DFT results

formula & space group & system & functional & remark & relative energy vs. the R3̄ ordering with 57% heteroatomic pairs [meV per atom] \\
\hline
calcium ruthenium lead oxide CaRuPb₂O₆ & R3̄, no. 148 & ordered R3̄ structure with 50% unlike-atom pairs & HSE & doubtful: it includes the strain energy of another functional's geometry & 37.52 \\
lanthanum nickel cadmium oxide La₂NiCdO₆ & R3̄, no. 148 & ordered R3̄ structure with 50% unlike-atom pairs & r²SCAN & - & 72.50 \\